DFT results

compound & symmetry & method & lowest optical phonon frequency at Γ (imaginary shown as negative) [cm^-1] \\
\hline
Sc$_{3}$Zr$_{2}$Co$_{2}$ & C2/m & PBEsol & 97.34 \\